A chromium-for-gallium substitution in Ga$_3$AsTe$_2$Se [Cm, no. 8] was studied in the study of a defect (r²SCAN+rVV10, against HSE06's band edges), where its formation energy of the defect with the Fermi level at mid-gap, under growth conditions that favour it equals 1.39 eV.
Within DFT-r2SCAN, YFe$_4$Ge$_2$ (010) [Pnnm, no. 58] is found to have a surface formation energy of 1.85 J/m2.
Within DFT-r2SCAN, Sr$_2$RhO$_4$ [I4$_1$/acd, no. 142] is found to have a bulk elastic modulus of 134 GPa.
Within DFT-HSE06, Ba4MgSi2N6 [Fddd] is found to have a minimum direct CB1–CB2 splitting near the CBM (HSE06, up to 5 eV) of 0.35 eV.
Within DFT-r2SCAN, Fe5Ni3 [Cmmm] is found to have a volume of 11.4 A^3/atom.
K2Zn3Se4 [Ibam] was studied in r²SCAN+rVV10, where its volume equals 25.1 A^3/atom.
An arsenic-for-molybdenum substitution in Ba$_7$Sr$_5$Mo$_4$N$_{16}$ [P2$_1$, no. 4] was studied in the study of a defect (r²SCAN, against HSE06's band edges), where its formation energy of the defect with the Fermi level at mid-gap, under growth conditions that favour it equals 3.03 eV.
The (010) surface of Zn3SeS2 [Cc] was studied in r²SCAN+rVV10, where its valence band maximum below the vacuum level equals 6.20 eV.
Within band alignment in G0W0 (on r²SCAN's bands), ZnInAsSe (11-20) [R3m, no. 160] is found to have a G0W0 ionization potential of the most stable surface of 5.83 eV and an electron affinity χ at the G_0W_0 level of 4.67 eV.
Within r²SCAN+rVV10, Ga$_4$AlSb$_5$ [R3m, no. 160] is found to have a theoretical bandgap energy of 0.61 eV. In experiments on Al0.2Ga0.8Sb (alloy, F-43m), the band gap is 0.94 eV (300 K, cast ingot, p-type 8.6e17 to 2.8e18 cm-3, optical).
Within G0W0 from r²SCAN, before the exciton, Ba$_2$PdH$_4$ [Pnma, no. 62] is found to have a one-shot GW bandgap before subtracting the exciton binding energy of 2.56 eV.
Within DFT-r2SCAN, La$_4$Bi$_2$O [I4/mmm, no. 139] is found to have a formation enthalpy of -1.59 eV/atom.
Th$_2$Ni$_2$Hg (201) [P4/mbm, no. 127] was studied in RPBE, where its ΔE$_{ads}$(COOH) at the RPBE level equals -1.64 eV, its ΔE$_{ads}$(HCOO) at the RPBE level equals -2.74 eV and its RPBE adsorption energy difference (COOH minus HCOO) equals 1.102 eV.
MgZn$_4$O$_5$ [I4/m, no. 87] was studied in r²SCAN+rVV10, where its volume equals 9.6 A^3/atom.
Within DFT-r2SCAN, Pt$_9$Cu$_3$B$_5$ [P-62m, no. 189] is found to have a magnetic moment per atom of 0.00 Bohr magnetons per atom.
Within DFT-r2SCAN, BaAgScTe$_3$ [Cmcm, no. 63] is found to have a G of 21 GPa and a Young modulus of 54 GPa.
Within DFT-r2SCAN, the (10-1) surface of Zr5NbC6 [C2/m] (slab: large) is found to have an E$_{ads}$(O) from r2SCAN of -0.22 eV, an OH adsorption energy using the regularized-restored SCAN (r²SCAN) functional of -0.36 eV and a difference in adsorption energy (O minus OH) at the r2SCAN level of 0.14 eV.
BaPbSi$_2$O$_6$ [P2$_1$, no. 4] was studied in DFT-r2SCAN, where its magnetic moment per atom equals 0.00 Bohr magnetons per atom.
La3CuSn2 [Pnma] was studied in r²SCAN+rVV10, where its largest atom-resolved magnetic moment equals 0.23 μB, its saturation magnetisation μ_0M_s equals 0.12 T, its magnitude of the spin polarization at the Fermi level equals 67 % and its E(lowest non-FM order) − E(FM) equals 10 meV per magnetic atom.
Within DFT-HSE06, MgGeF$_6$ [R-3, no. 148] is found to have a theoretical minimum direct band gap of 8.85 eV.
LiNbO3-type ZnTiO3 [R3c] was studied in DFT-r2SCAN, where its energy gain on self-trapping of an excess electron equals 0.45 eV, its self-trapped electron level depth equals 1.20 eV and its electron self-trapping energy at a metal or metalloid site equals 0.45 eV.
AgMg$_2$GaTe$_4$ [I-4, no. 82] was studied in the study of doping limits (r²SCAN, against HSE06's band edges), where its VBM-referenced Fermi energy at the hole-doping limit equals 0.46 eV and its n-type doping limit below the CBM equals 0.611 eV.
Within DD-RSH-CAM with spin-orbit coupling, CdC5N4H5Cl3 [P21/c] is found to have a theoretical E$_g$^dir − E$_g$ (DD-RSH-CAM) of 0.00 eV.
MgInF$_5$ [C2/c, no. 15] was studied in DFT-r2SCAN, where its ε(0) equals 7.3.
Within DFT-r2SCAN, AgCd$_2$AlS$_4$ [I-42m, no. 121] is found to have a volume of 23.3 A^3/atom.
Within DFT-r2SCAN, YMgFe$_4$ (100) [F-43m, no. 216] is found to have a surface formation energy of 1.63 J/m2.
RaSrTi2O6 [P4/mmm] was studied in DFT-HSE06, where its theoretical bandgap energy equals 3.28 eV.
Within r²SCAN+rVV10, thortveitite-type Cd$_2$As$_2$O$_7$ is found to have a crystal density of 5.40 g/cm3, an energy above the convex hull of competing phases of 21 meV per atom and an E$_{coh}$ per atom of 4.03 eV/atom.
PbCu$_2$O$_2$ [C2/c, no. 15] was studied in r²SCAN+rVV10, where its magnetic moment per atom equals 0.00 Bohr magnetons per atom.
Within DFT-r2SCAN, Mg16Zr32CN16 [R3m] (no spin) is found to have a volume of 17.8 A^3/atom.
The (010) surface of Fe2Ir [Cmcm] was studied in DFT-r2SCAN, where its surface formation energy equals 2.18 J/m2.
1T-ZrS2 [P-3m1] was studied in DFT-HSE06, where its theoretical minimum direct band gap equals 2.45 eV.